Computed values

the reaction TaBr2* → TaBr* + Br* on Si-terminated TaSi2(10-12) was studied in optB88-vdW//rev-vdW-DF2 (remark: the same calculation in rev-vdW-DF2 missed its lab check), where its activation barrier relative to the adsorbed reactant equals 0.23 eV.